Computed values

Compound; System; Method; Remark; Ni 2p BE shift referenced to the Ni_i defect with charge 0 [eV]
Si; C at a substitutional site complexed with a Ni interstitial, charge 0, atom: Ni with 7 Si at 2.26 to 2.92 Å, part of the defect; PBEsol ΔSCF on r²SCAN geometries; "such values missed their lab check, which had only other elements; one k-point can split like atoms by about 0.3 eV"; 0.13